interfacial Ge dangling bond (Si₂Ge back-bonds) at SiO₂ on unstrained Si₀.₅Ge₀.₅(001), 0.9 Å into the Si0.5Ge0.5 from interface 1, total charge +1, reaction: Ge-H + H on an anion → bare Ge + H2 by r2SCAN meta-GGA (remark: one path at one site in one model; the same calculation in HSE06 missed its lab check) → E(TS) − E(neutral DB) − E(H₂, gas) − E(hole at Si₀.₅Ge₀.₅ VBM) 1.05 eV, EFS relative to isolated DB⁰ + H₂(g) + h⁺ at the Si₀.₅Ge₀.₅ VBM 0.54 eV